CrWF6 (R-3, No. 148), (01-12) slab, F termination above 2 F by r2SCAN+U → shift of the outer F atoms toward the vacuum, relative to the slab midplane -0.16 angstrom
Ba3Zn3(TeO6)(PO4)2 (P321, No. 150), (10-10) slab, O termination above Ba by r²SCAN → shift of the outer O atoms toward the vacuum, relative to the slab midplane -0.06 angstrom
Ba2NiO4 (I4/mmm, No. 139), (110) slab, half a layer of O termination above Ba2NiO2 by r²SCAN → shift of the outer O atoms toward the vacuum, relative to the slab midplane -0.26 angstrom
spinel MnSc2Se4, (110) slab, half a layer of Se termination above half a layer of Sc, half a layer of Se and MnScSe2 by r²SCAN → shift of the outer Se atoms toward the vacuum, relative to the slab midplane 0.11 angstrom
SbF5 (C2/c, No. 15), (110) slab, F termination above F, F, F and F by r2SCAN+rVV10 → shift of the outer F atoms toward the vacuum, relative to the slab midplane 0.02 angstrom
Y2PdAl8 (P4/mmm), (113) surface, ending in 2 Al over YAl by r²SCAN → shift of the outer Al atoms toward the vacuum, relative to the slab midplane 0.02 angstrom
Li3DySb2 (P-3m1), (01-11) surface, ending in half a plane of Li over Li and Sb by r²SCAN → shift of the outer Li atoms toward the vacuum, relative to the slab midplane -0.46 angstrom
CsCu2Br3 (Cmcm, No. 63), (131) slab, Cu termination above Br by r2SCAN+rVV10 → shift of the outer Cu atoms toward the vacuum, relative to the slab midplane -0.29 angstrom
Y3Cu4Si4 (Immm, No. 71), (121) slab, Cu termination above Si by r²SCAN → shift of the outer Cu atoms toward the vacuum, relative to the slab midplane -0.28 angstrom
YScSb (P4/nmm, No. 129), (100) slab, YScSb termination above YScSb by r²SCAN → shift of the outer Y atoms toward the vacuum, relative to the slab midplane -0.04 angstrom, shift of the outer Sc atoms toward the vacuum, relative to the slab midplane 0.06 angstrom, shift of the outer Sb atoms toward the vacuum, relative to the slab midplane -0.01 angstrom
Ni2FeO4 (Fd-3m), (110) surface, ending in half a plane of O over half a plane of Ni, half a plane of O and NiFeO2 by r²SCAN → shift of the outer O atoms toward the vacuum, relative to the slab midplane -0.20 angstrom
AuInSe2 (I-42m), (105) surface, ending in Se over Au and In by r2SCAN+rVV10 → shift of the outer Se atoms toward the vacuum, relative to the slab midplane -0.07 angstrom
α-MgH2 (P42/mnm), (110) surface, ending in H over Mg2H2 by r²SCAN → shift of the outer H atoms toward the vacuum, relative to the slab midplane 0.09 angstrom
monoclinic Ag3VO4, (31-2) slab, O termination above 2 O by r²SCAN → shift of the outer O atoms toward the vacuum, relative to the slab midplane -0.83 angstrom
Bi3S4 (C2/m), (40-1) surface, ending in half a plane of Bi over S by r2SCAN+rVV10 → shift of the outer Bi atoms toward the vacuum, relative to the slab midplane -0.73 angstrom
PuTe3 (Cmcm, No. 63), (010) slab, 2 Te termination above Pu by r2SCAN+rVV10 → shift of the outer Te atoms toward the vacuum, relative to the slab midplane 0.01 angstrom